a calculation of effective masses (r²SCAN on HSE06's structure, without spin-orbit coupling) run on Ag2PbGeS4 (space group Ama2) finished: hole mass in the lightest direction = 0.68 mₑ, hole mass in the heaviest direction = 2.41 mₑ, holes' distance to the next band at their edge = 0.00 eV, electrons' least distance to the next band, among the states near their edge = 0.12 eV, holes' least distance to the next band, among the states near their edge = 0.00 eV, greatest mass of either carrier in any direction in r2SCAN = 2.41 mₑ
a calculation of effective masses (r²SCAN on HSE06's structure, without spin-orbit coupling) run on silver aluminate (space group I-42d) finished: hole mass in the lightest direction = 2.11 mₑ, holes' distance to the next band at their edge = 0.21 eV, electrons' least distance to the next band, among the states near their edge = 4.67 eV, least vertical distance from the holes' band to the next, near its edge, in r2SCAN = 0.08 eV
a calculation of effective masses (r²SCAN on HSE06's structure, without spin-orbit coupling) run on ordered Mg₀.₅Zn₀.₅O (space group Pmc2₁) finished: hole mass in the lightest direction = 1.29 mₑ, hole mass in the heaviest direction = 18.86 mₑ, holes' distance to the next band at their edge = 0.03 eV, electrons' least distance to the next band, among the states near their edge = 3.95 eV, holes' least distance to the next band, among the states near their edge = 0.01 eV
a calculation of effective masses (r²SCAN on HSE06's structure, without spin-orbit coupling) run on HgPtS₂ (space group P2₁/c) finished: hole mass in the lightest direction = 0.69 mₑ, hole mass in the heaviest direction = 2.38 mₑ, holes' distance to the next band at their edge = 0.48 eV, electrons' least distance to the next band, among the states near their edge = 0.82 eV, holes' least distance to the next band, among the states near their edge = 0.02 eV
a calculation of effective masses (r²SCAN on HSE06's structure, without spin-orbit coupling) run on Ba₂CaMoO₆ (space group Fm-3m) finished: hole mass in the lightest direction = 2.52 mₑ, hole mass in the heaviest direction = 2.52 mₑ, holes' distance to the next band at their edge = 0.00 eV, least vertical distance from the electrons' band to the next, near its edge, in r2SCAN = 0.85 eV, holes' least distance to the next band, among the states near their edge = 0.00 eV
a calculation of effective masses (r²SCAN on HSE06's structure, without spin-orbit coupling) run on CaThN₂ (space group R-3m) finished: hole mass in the lightest direction = 1.44 mₑ, hole mass in the heaviest direction = 14.07 mₑ, holes' distance to the next band at their edge = 0.29 eV, electrons' least distance to the next band, among the states near their edge = 2.56 eV, holes' least distance to the next band, among the states near their edge = 0.00 eV, mean mass of the heavier carrier in r2SCAN = 2.05 mₑ
a calculation of effective masses (r²SCAN on HSE06's structure, without spin-orbit coupling) run on Ba2BiSbO6 (space group R-3) finished: hole mass in the lightest direction = 0.81 mₑ, hole mass in the heaviest direction = 0.83 mₑ, holes' distance to the next band at their edge = 1.18 eV, electrons' least distance to the next band, among the states near their edge = 2.23 eV, holes' least distance to the next band, among the states near their edge = 1.09 eV
a calculation of effective masses (r²SCAN on HSE06's structure, without spin-orbit coupling) run on thiogallate-type cadmium thioaluminate finished: hole mass in the lightest direction = 2.79 mₑ, hole mass in the heaviest direction = 3.10 mₑ, holes' distance to the next band at their edge = 0.34 eV, least vertical distance from the electrons' band to the next, near its edge, in r2SCAN = 0.61 eV, holes' least distance to the next band, among the states near their edge = 0.15 eV